Formula & Space group & Case & Theory & Remark & Highest phonon wavenumber at q = 0 (without LO–TO splitting) [cm^-1] \\
\hline
LiNbO3-type zinc metatitanate & R3c & +1.5% biaxial strain in the (0001) plane & PBEsol & without LO-TO splitting & 750 \\